formula  symmetry  system  theory  remark  substitution energy [eV]
calcium silicon nitride (CaSiN2)  Pna2_1  point defect P_N (site 1 of 2), 1 in every 16 substituted  HSE06  doubtful: it includes the strain energy of another functional's geometry  2.29
Zr-Sn compound Zr2Sn  P6_3/mmc  point defect Hf_Zr (11-fold site), 1 in every 24 substituted  BEEF-vdW  -  0.29
Sc4C3  I-43d  Ti substituting for Sc, 1 in 32  HSE06  doubtful: it includes the strain energy of another functional's geometry  0.70
KLaFe2O6  P4/mmm  Mn substituting for Fe, 1 in 8  r2SCAN  -  -1.62
Mg6YAg4  P-6m2  In substituting for Mg (13-fold site), 1 in 18  HSE06  -  -0.08
yttrium gallium tin germanide (Y2GaSnGe)  P2_1/m  point defect Al_Ga, 1 in every 6 substituted  r2SCAN  -  0.40
Mg-Ga compound MgGa  Cmcm  point defect Pb_Mg, 1 in every 12 substituted  r2SCAN  -  0.96
silicon-III  -  point defect Pd_Si, 1 in every 64 substituted  BEEF-vdW  doubtful: it includes the strain energy of another functional's geometry  0.13
ReO3-type tungsten trioxide  -  point defect Ag_W, 1 in every 8 substituted  MS1  -  12.53
tantalum vanadium germanide (TaVGe)  P-62m  point defect Cr_V, 1 in every 9 substituted  HSE06  doubtful: it includes the strain energy of another functional's geometry  1.18
SnTe2  C2/m  Sb substituting for Te, 1 in 16  r2SCAN+rVV10  doubtful  0.32
MgB7  Imma  Zn substituting for B (site 1 of 5), 1 in 28  r2SCAN  -  3.88
lanthanum platinum germanide (La2PtGe3)  Pmm2  point defect K_La (next to 8 Ge and 4 Pt), 1 in every 8 substituted  r2SCAN  -  2.52
Pd-Al compound Pd3Al  I4/mcm  point defect Ge_Al, 1 in every 8 substituted  PBEsol  -  0.70
chromium aluminum carbide MAX phase  -  point defect Ir_Al, 1 in every 8 substituted  PET-OMat-S (machine-learned potential)  -  -0.04
HfZrS3Te  P2/m  point defect Nb_Hf (4-fold site), 1 in every 4 substituted  PBEsol  doubtful: it includes the strain energy of another functional's geometry  1.77